Relaxed structures from a DFT study of the fcc Rh(111) / 7 atomic planes of N-terminated rock-salt TaN(111) / fcc Rh(111) junction

They can include metastable forms and reference structures, such as a clean host or a free molecule. Learned potentials proposed many of the starting structures, and made any amorphous part.

One of the parted halves (Rh20), relaxed in r2SCAN with the first 8 atoms held:
20
Lattice="5.3783 0 0 -2.6892 4.6578 0 0 0 45" pbc="T T F"
Rh -0.224 0.853 6.445
Rh 2.465 0.853 6.445
Rh -1.569 3.183 6.445
Rh 1.12 3.183 6.445
Rh 1.12 0.077 8.639
Rh 3.81 0.077 8.639
Rh -0.224 2.406 8.639
Rh 2.465 2.406 8.639
Rh 1.12 1.63 10.823
Rh 3.81 1.63 10.823
Rh -0.224 3.958 10.823
Rh 2.465 3.959 10.822
Rh -0.223 0.854 13.012
Rh 2.465 0.852 13.013
Rh -1.569 3.182 13.012
Rh 1.119 3.181 13.013
Rh 1.117 0.072 15.162
Rh 3.806 0.072 15.163
Rh -0.227 2.401 15.163
Rh 2.461 2.401 15.161

One of the parted halves (N12Rh20Ta9), relaxed in r2SCAN with the first 8 atoms held:
41
Lattice="5.3783 0 0 -2.6892 4.6578 0 0 0 45" pbc="T T F"
Rh -0.224 0.853 6.445
Rh 2.465 0.853 6.445
Rh -1.569 3.183 6.445
Rh 1.12 3.183 6.445
Rh 1.12 0.077 8.639
Rh 3.81 0.077 8.639
Rh -0.224 2.406 8.639
Rh 2.465 2.406 8.639
Rh 1.121 1.633 10.804
Rh 3.813 1.63 10.805
Rh -0.224 3.959 10.805
Rh 2.467 3.96 10.827
Rh -0.219 0.865 13.008
Rh 2.467 0.859 12.989
Rh -1.56 3.182 13.009
Rh 1.116 3.186 13.008
Rh 1.107 0.088 15.24
Rh 3.809 0.069 15.243
Rh -0.223 2.412 15.162
Rh 2.479 2.417 15.238
Ta 2.447 0.868 17.508
Ta 2.446 3.963 17.523
N 4.261 0.891 18.287
N 1.5 2.414 18.269
N -1.114 3.944 18.286
Ta -0.28 2.416 19.497
N 3.389 2.417 20.661
N 0.569 0.949 20.778
N 0.57 3.885 20.777
Ta 4.063 0.765 21.837
Ta -1.313 4.068 21.84
Ta 1.702 2.416 21.891
N -0.202 2.415 23.086
N 2.387 0.856 23.155
N 2.383 3.98 23.153
Ta 0.6 0.86 24.359
Ta 0.598 3.974 24.356
N 4.192 0.863 25.47
N 1.486 2.417 25.47
N -1.188 3.969 25.469
Ta 3.284 2.416 26.083

One of the parted halves (N12Rh20Ta9), relaxed in r2SCAN with the first 8 atoms held:
41
Lattice="5.3783 0 0 -2.6892 4.6578 0 0 0 45" pbc="T T F"
Rh -0.224 0.853 6.445
Rh 2.465 0.853 6.445
Rh -1.569 3.183 6.445
Rh 1.12 3.183 6.445
Rh 1.12 0.077 8.639
Rh 3.81 0.077 8.639
Rh -0.224 2.406 8.639
Rh 2.465 2.406 8.639
Rh 1.122 1.633 10.805
Rh 3.813 1.63 10.805
Rh -0.224 3.959 10.805
Rh 2.466 3.96 10.826
Rh -0.22 0.864 13.007
Rh 2.468 0.859 12.99
Rh -1.562 3.182 13.01
Rh 1.114 3.185 13.008
Rh 1.107 0.088 15.236
Rh 3.809 0.066 15.234
Rh -0.226 2.41 15.164
Rh 2.475 2.417 15.24
Ta 2.475 0.862 17.513
Ta 2.474 3.969 17.532
N 4.283 0.905 18.262
N 1.548 2.41 18.299
N -1.094 3.936 18.282
Ta -0.186 2.435 19.532
N 0.597 0.922 20.74
N 0.652 3.895 20.711
N 3.494 2.422 20.779
Ta 4.114 0.704 21.776
Ta 1.726 2.341 21.884
Ta -1.157 4.171 21.86
N -0.211 2.473 23.202
N 2.49 3.969 23.194
N 2.677 0.826 23.252
Ta 0.846 0.891 24.323
Ta 3.561 2.413 24.662
Ta 0.826 3.992 24.688
N 1.692 2.411 25.41
N 4.407 0.878 25.484
N -1.005 3.98 25.453

One of the parted halves (Rh20), relaxed in r2SCAN with the first 8 atoms held:
20
Lattice="5.3783 0 0 -2.6892 4.6578 0 0 0 45" pbc="T T F"
Rh -0.596 1.777 35.193
Rh 2.093 1.777 35.193
Rh -1.941 4.106 35.193
Rh 0.749 4.106 35.193
Rh 0.748 1.001 37.386
Rh 3.438 1.001 37.386
Rh -0.596 3.33 37.386
Rh 2.093 3.33 37.386
Rh -0.59 1.776 28.668
Rh 2.099 1.776 28.668
Rh -1.935 4.105 28.668
Rh 0.754 4.105 28.668
Rh 0.75 0.996 30.818
Rh 3.439 0.996 30.818
Rh -0.594 3.325 30.819
Rh 2.095 3.325 30.819
Rh 2.094 0.222 33.009
Rh 4.783 0.222 33.008
Rh 0.75 2.551 33.009
Rh 3.439 2.551 33.009
